Calculated properties

crystal; symmetry; system; functional; remark; result
m-HfO2(-111) fluorinated to 18.3 F per nm²; -; ligand transfer F* + Si(CH3)4 → CH3* + SiF(CH3)3, which hands CH3 to a top Hf atom (originally bonded to 5 F and 3 O), 1.31 nm² surface cell; r2SCAN+rVV10; "other bonds change too; the product has a lower form; the starting site has a lower form; the surface is metastable, as it has a lower form"; new C–Hf bond length in the product 2.19 angstrom
pristine Ru(0001) compared to a-SiO2 with a surface OH density of 4.1 per nm²; -; "initial uptake of tricarbonyl(1,3-cyclohexadiene)ruthenium after the inhibitor (dimethylamino)trimethylsilane (100 Pa; a full layer wherever it stays), at 10 Pa precursor"; transition-state theory on optB88-vdW//r2SCAN+rVV10 (no better than guessing on published processes); "r2SCAN+rVV10 missed its lab check on sticking probabilities; first steps on ideal surfaces, not a film's selectivity; one patch of a glass that a learned potential made; the limits are for a further step that takes 1 s or no time; the slab has a lower form; this approach missed its lab check on selectivity; uptake on Ru(0001) is rough; uptake on SiO2 is rough"; "minimum log10 ratio of the uptake rate on Ru(0001) to that on SiO2 at 150 °C 19.6; minimum log10 ratio of the uptake rate on Ru(0001) to that on SiO2 at 250 °C 15.6; upper bound of log_10(r_Ru(0001)/r_SiO2), r = uptake rate, at 150 °C 52.5; upper bound of log_10(r_Ru(0001)/r_SiO2), r = uptake rate, at 250 °C 42.4"
N on Se's site in free-standing monolayer MoSSe (Janus 2H); -; -; dielectric-dependent range-separated hybrid r2SCAN; such values missed their lab check; "(+/0) thermodynamic transition level above the valence band edge 0.25 eV; (+/0) thermodynamic transition level below the conduction band edge 2.34 eV; ε(+1/0) vs. vacuum -6.08 eV; (0/−) thermodynamic transition level above the valence band edge 1.26 eV; (0/−) thermodynamic transition level below the conduction band edge 1.33 eV; ε(0/-1) vs. vacuum -5.07 eV"
Ru at the [1-10] Σ19 (116) symmetric tilt grain boundary in bcc Mo; -; solute at the Mo site with the most free volume, 1 atom per 0.61 nm²; r²SCAN; this method missed its lab check; solute binding energy relative to a substitutional site in bulk Mo, negative if bound -0.43 eV
Pca2₁ HfO2 with 3.12% Ni on cation sites, compensated by vacancies on 1.56% of O sites; -; no applied stress, Hf31NiO63 quasirandom supercell (one configuration), homogeneous reversal via polar-spacer layer interchange; PBEsol; "the same calculation in r2SCAN+rVV10 missed its lab check; another path to the same state is lower; real films switch at far lower fields"; "intrinsic E_c from the steepest slope of the path (forward) 17.4 MV/cm; homogeneous-switching coercive field from the path's steepest slope, backward 14.5 MV/cm"
surface step NH3* + Cl* → NH2* + HCl* on the (110) face of tungsten; -; -; harmonic transition-state theory on RPBE//rev-vdW-DF2; only an estimate, as no saddle converged; "log10 k_fwd (s⁻¹ per site, unit coverages) at 200 °C -5.2; log10 k_fwd (s⁻¹ per site, unit coverages) at 300 °C -2.1; log10 k_fwd (s⁻¹ per site, unit coverages) at 400 °C 0.0; log10(k_rev/s⁻¹) at 300 °C, per site at unit coverages 9.1"
slab model of the monoclinic ZrO2 (-111) surface (P21/c, free-standing, 5 cation layers); -; H2O adsorbed on both faces, 5 per 44 Å² on each; r2SCAN on r2SCAN+rVV10 geometries; not checked against measurements; ΔE vs. bulk m-phase (P21/c) and free H2O at 0 K -189.6 meV per cation
β-Si3N4(10-10) with surface group densities of 4.5 nm⁻² for NH2 and 4.5 nm⁻² for NH; -; etch step (*N)3Si(NH2) + HCl(g) → (*N)3SiCl + NH3(g) (HCl replacing NH2), 1.32 nm² surface cell; r2SCAN+rVV10; -; new Si-Cl bond length in the product 2.11 angstrom
non-crystalline Al2O3 with 7.2 surface OH groups per square nanometer; -; reaction O-H* + Ta(NMe2)5 → O-Ta(NMe2)4* + HNMe2 (Ta(NMe2)5 = pentakis(dimethylamido)tantalum), 1.11 nm² supercell; HSE06-D3(BJ)//r2SCAN+rVV10; "r2SCAN+rVV10 missed its lab check on barriers; one patch of a glass that a learned potential made; other bonds change too; the slab has a lower form"; ΔE_TS (vs. separated reactants) -1.37 eV
solid Co(C8H7F3NO2)2 (C8H7F3NO2 has SMILES Cc1nc(C=C([O-])C(F)(F)F)oc1C); -; crystalline molecular solid, P21/c symmetry, primitive-cell Z = 4; r2SCAN+rVV10//rev-vdW-DF2; the same calculation in rev-vdW-DF2 missed its lab check on differences between like compounds; "electronic energy change on sublimation (no vibrational terms) 156.2 kJ mol⁻¹; ΔH_subl at 298 K (est., static energy less 2RT) 151.2 kJ mol⁻¹"
surface step CH2CHC(O)CHCCC* + O* → CH2CC(O)CHCCC* + OH* on the (211) face of iridium; -; -; rev-vdW-DF2; "this method missed its lab check; the barrier may be far too high, as the path may not begin at the reactant's lowest pose"; transition-state energy relative to the separately adsorbed reactants 2.24 eV
gaseous Ru(C2H5)Cp(CO)2; -; -; ωB97X-D3(BJ); -; dipole moment μ 2.94 D
clean α-MoO3(010) surface; -; ligand transfer O* + SiF4 → O-SiF3* + F*, which hands F to a top Mo atom (originally bonded to 6 O), 1.29 nm² surface cell; rev-vdW-DF2//r2SCAN+rVV10; "not checked against measurements; a lower path may exist; the slab may be too thin"; "energy barrier from the adsorbed state 1.28 eV; apparent activation barrier relative to the separated reactants 1.10 eV; reverse activation barrier, E_a,rev 0.42 eV; effective barrier, defined as the largest rise from any state to a later state 1.28 eV"
alpha-quartz SiO2; P3221; Pb on Si's site, charge +1, spin 1/2, about C1 symmetry; PBEsol on HSE06 geometries; HSE06, which gave the structure, may spread the hole too far; "integrated spin density summed over all O sites 1.02 electrons; integrated spin density summed over all Pb sites -0.01 electrons; integrated spin density summed over all Si sites -0.02 electrons"
single Au atom on free-standing graphene with an N-doped divacancy (4 rim C atoms replaced by N); -; -; r2SCAN+rVV10; this method missed its lab check; "E_b at the lowest-energy site, relative to the free atom (positive = bound) 3.64 eV; most favourable site energy per Au atom relative to bulk Au 0.17 eV; relative energy of the deepest site (zero: adatom on pristine sheet) -3.14 eV"
BaTiO3; P4mm; tetragonal perovskite structure, in shear on (010) along [100], other stresses relaxed; r²SCAN; in r2SCAN the structure is unstable, or nearly so, even before it's strained; "length of the most stretched Ba–O bond at 0% shear strain 2.813 angstrom; length of the most stretched Ba–O bond at 1.4% shear strain 2.833 angstrom; length of the most stretched Ba–O bond at 3.5% shear strain 2.863 angstrom; length of the most stretched Ba–O bond at 7% shear strain 2.915 angstrom; length of the most stretched Ba–O bond at 10.5% shear strain 2.969 angstrom; length of the most stretched Ba–O bond at 14% shear strain 3.025 angstrom"